First-principles data

GFN1-xTB (tight binding) predicts that Mo2S3 [P21/m] (+1.2% biaxial strain in the (100) plane) (remark: doubtful: it relaxed to a cell whose proportions differ from the given one's by over 8%) has an average DOS within approximately ±0.2 eV of the Fermi level of 0.203 states/eV per atom, a strain-induced change in total energy of 1.695 meV atom⁻¹ and a ⟨σ∥⟩ (tension positive) of 1.208 GPa.

DFT (PBE) predicts that GeSi3 [P21/m] (at 3 GPa) has a volume of 20 Å³/atom.

DFT (PBE) gives TaSiGe [F222] a formation energy from the elements of -0.3 eV atom⁻¹.

DFT (PBE) gives SnCu2Ag [P4/mmm] a formation energy from the elements of 0.1 eV atom⁻¹.

DFT (PBE) predicts that hafnium silicate [F-43m] has an electron effective mass of 0.64 m₀.

DFT (PBEsol) predicts that In7PAs5Sb [R3m] has a density of 5.499 g/cm^3, a mean nearest-neighbour (NN) spacing of 2.630 angstrom, a unit cell dimension a of 4.328 angstrom, a c lattice constant of 74.32 angstrom and an average nearest-neighbor distance at the 4-coordinate In site of 2.653 angstrom.

DFT (PBEsol) gives NiCoSi4 [P4/mmm] (biaxially strained by -1% in the (001) plane) a volume of 13 Å³/atom.

DFT (PBE) predicts that RuLaSr2O6 [R-3] (biaxially strained by +1.5% in the (11-20) plane) has a theoretical VBM–CBM gap of 0.4 eV.